[rVV10] orthorhombic VMo2WSe8 in No. 25, neutral interstitial hydrogen (H(i)), 24-atom supercell, elemental reference states: energy of formation = -0.10 eV
[HISS] SrMgGe in Pnma, (100) surface, 7.8 Å film: computed E_g = 0.31 eV
[PET-OMAD-S (machine-learned potential)] orthorhombic Al5P3Sb2 in No. 44: bulk elastic modulus = 68 GPa
[SCAN+rVV10] trigonal Mg2SeI2 in No. 164, atomically thin sheet, 2-layer: IP = 6.43 eV